Compound, Theory, Remark, "200 °C forward rate constant, log10(k/s⁻¹)", "300 °C forward rate constant, log10(k/s⁻¹)", "400 °C forward rate constant, log10(k/s⁻¹)", "log10 kb (s⁻¹ per site, unit coverages) at 300 °C"
"H–P bond cleavage in adsorbed PH on Ir(111), leaving H* and P*", harmonic transition-state theory on r²SCAN+rVV10//rev-vdW-DF2, the same calculation in rev-vdW-DF2 missed its lab check on barriers; the saddle is mainly another motion than the bond's breaking, 8.4, 9.3, 9.9, 3.9
the reaction CH2CNCH2* → CH2CNCH* + H* on Al-terminated RuAl(100), harmonic transition-state theory on RPBE//rev-vdW-DF2, "the barrier may be too low, as DFT didn't follow the whole path", -4.7, -1.5, 0.8, 3.5
decomposition of adsorbed CH3NC(CH2)NCH to adsorbed CH3NCCH2 and adsorbed HCN on the Ru(10-11) surface, harmonic transition-state theory on optB88-vdW//rev-vdW-DF2, the same calculation in rev-vdW-DF2 missed its lab check on barriers, 8.7, 9.5, 10.2, 0.0
decomposition step of surface-bound cyclic C(CHCH2)CHCHCHCH to cyclic C(CHCH)CHCHCHCH plus adsorbed H on Al/Co-terminated CoAl(110), harmonic transition-state theory on RPBE//rev-vdW-DF2, -, 9.9, 10.5, 10.9, 7.8